Computed values

a mean-field microkinetic model on r2SCAN+rVV10//rev-vdW-DF2 (worse than guessing on published processes) run on thermal ALD of Ir on Ir(111) using CpIr(1,3-butadiene) and (CH3)2NNH2, doses: 10 Pa for 2 s then 100 Pa for 10 s, with 5 s purges (remark: this model missed its lab check; the model has no sink for the precursor's carbon, so any that stays limits growth; no growth of Ir, with solid C favoured; that may be false, as this functional puts deposition too far uphill) finished: net Ir growth per cycle (400 °C) = 0.039 atoms/nm²